As7 Bi1 Se12 (Pm) by HSE => avg. distance from Bi to its 7 NNs 3.085 angstrom, avg. distance from As to its 7 NNs 2.990 angstrom